Simulation summary

formula & symmetry & system & functional & calculated band gap E_g [eV] \\
\hline
NiSe & P-3m1 & - & LDA & 0.00 \\
Mg2N2Zn & I4/mmm & (110) surface plane, 11.1 Å film & HSE03 & 1.61 \\
BGaMn & Cmmm & - & HSE06 & 0.00 \\
Ru2TaTi3 & P4/mmm & (110) surface plane, 8.6 Å film & HSE06 & 0.00 \\
TiTa4Nb5 & P4/mmm & - & r²SCAN & 0.00 \\
Se6TiZr2 & P-31m & freestanding sheet, 1 layer & HSE06+D3 & 0.84 \\
CsLaTe2 & R-3m & (11-20) surface plane, 11.7 Å film & HSE06 & 2.05 \\
CCdN2 & R-3m & - & HISS & 4.26 \\
Sr2ScSbO6 & - & (010) film, about 11 Å thick & HISS+SOC & 4.44 \\
F6RaSr2 & I4/mmm & - & HLE16 & 8.70 \\
SrFe2O6 & P-31m & - & r2SCAN0 & 3.15 \\
Al3Nb2Ru & P63/mmc & - & PBEsol & 0.00 \\